single Y adatom on the Ru(101̄0) surface by PBEsol -> distance to the nearest Ru atom (at the easiest hop's saddle) 2.76 Å, height above the clean surface's outermost atom (at the easiest hop's saddle) 1.76 Å, Bader charge (at the easiest hop's saddle) 1.35 e, magnitude of its Hirshfeld spin moment (at the easiest hop's saddle) 0.00 μB